GGA-PBEsol run on CsPbInBrCl5 (P1) finished: mean electron effective mass = 1.10 electron masses
PET-OMat-S (machine-learned potential) run on ScCoBN (P4/nmm), (100) surface, 9.9 Å film finished: surface energy = 2.08 J/m²
r²SCAN+SOC run on LaZr8(001) slab (I4/mmm), 9.0 Å thick film finished: work function = 3.57 eV
r²SCAN run on Sc3Zn4Al2(001) slab (C2/m), 21.8 Å thick film finished: surface energy = 1.25 J/m²